Calculated properties

monoclinic Ag2 Sn1 Te3 (space group Cc), Sb_Te (site 3 of 3), with 16.7% antimony / DFT-r2SCAN / calculated widest band gap in the vicinity of the Fermi level 0.285 eV / calculated E_LUMO − E_HOMO 0.000 eV [experiment: undoped Ag2 Sn1 Te3 (phase not stated): band gap 0.08 eV (electrical)]
SrLaAgSTe2 (space group Cmcm), As substituting for Te, 1 in 12 / DFT-r2SCAN (remark: doubtful: a missing or small moment may come from starting with too little spin, or none) / calculated widest band gap in the vicinity of the Fermi level 1.257 eV
1T-PtS2 (space group P-3m1), In_Pt, 1 out of 9 / DFT-HSE06 / calculated widest band gap in the vicinity of the Fermi level 1.007 eV / calculated E_LUMO − E_HOMO 0.000 eV [experiment: undoped PtS2 (P-3m1): band gap 0.95 eV (layer-type structure)]
orthorhombic Mo3 Se6 Te2 W1 (space group Pmm2), Sb_Te, 1 out of 4 / HSE06+D3(BJ) (remark: doubtful: a hybrid seldom loses a moment, so this one has probably kept a false state from its start) / calculated widest band gap in the vicinity of the Fermi level 0.907 eV / calculated E_LUMO − E_HOMO 0.000 eV / total magnetic moment per cell 0.000 μB / largest local spin magnetic moment μ_spin 0.000 μB
Ga6Al2As7Sb (space group Pmm2), neutral Al vacancy, 32-atom cell / DD-PBE0 (remark: doubtful) / calculated widest band gap in the vicinity of the Fermi level 0.670 eV / total magnetic moment per cell 0.246 μB / largest local spin magnetic moment μ_spin 0.028 μB
rhombohedral Ba1 Co1 F6 (space group R-3m), V_F[0], 32 atoms per supercell / DFT-HSE06 (remark: doubtful) / calculated widest band gap in the vicinity of the Fermi level 1.281 eV
CoSb2O3Br2, sheet / DFT-HSE06 / calculated widest band gap in the vicinity of the Fermi level 3.571 eV / calculated E_LUMO − E_HOMO 3.571 eV / largest local spin magnetic moment μ_spin 2.627 μB
tetragonal N2 Na1 Ta1 (space group I-42d), Si_N, 1 out of 16 / DD-RSH-CAM (remark: doubtful) / calculated widest band gap in the vicinity of the Fermi level 1.699 eV
BaMnZnF6 (space group P312), neutral F vacancy, 27-atom cell / evGW0@r²SCAN / calculated widest band gap in the vicinity of the Fermi level 3.597 eV / calculated E_LUMO − E_HOMO 3.597 eV
MgCd2SSe2 (space group Cmc21), Te substituting for Se, 1 in 12 / SCAN0 / calculated widest band gap in the vicinity of the Fermi level 3.315 eV / calculated E_LUMO − E_HOMO 3.315 eV
rhombohedral Ba1 Sr1 Te2 (space group R-3m), Cu_i[0], 28 atoms per supercell / DFT-HSE06 / calculated widest band gap in the vicinity of the Fermi level 2.239 eV / calculated E_LUMO − E_HOMO 0.000 eV
hexagonal Bi2 O9 Si3 (space group P6_3/m), Au_Si, 1 out of 6 / DFT-HSE06 / calculated widest band gap in the vicinity of the Fermi level 2.289 eV / calculated E_LUMO − E_HOMO 1.465 eV / total magnetic moment per cell 1 μB / largest local spin magnetic moment μ_spin 0.313 μB
trigonal silver fulminate (AgNCO) (space group R-3), Cu_Ag, 1 out of 6 / DSH / calculated widest band gap in the vicinity of the Fermi level 5.631 eV / calculated E_LUMO − E_HOMO 5.631 eV
monoclinic Ge2 Hf1 O8 Zr1 (space group Pm), Ga_Ge (site 2 of 2), 1 out of 8 / PBE0 / calculated widest band gap in the vicinity of the Fermi level 3.811 eV / calculated E_LUMO − E_HOMO 0.000 eV
monoclinic H6NC2OCl (space group P2_1/m), P_C (next to 3 H), 1 out of 8 / r²SCAN+D3(BJ) / calculated widest band gap in the vicinity of the Fermi level 2.968 eV / calculated E_LUMO − E_HOMO 1.232 eV
rhombohedral Mg2 O6 Sc1 Ta1 (space group R3), Ti_Sc, 1 out of 4 / r²SCAN+rVV10 (remark: doubtful) / calculated widest band gap in the vicinity of the Fermi level 3.770 eV / calculated E_LUMO − E_HOMO 0.547 eV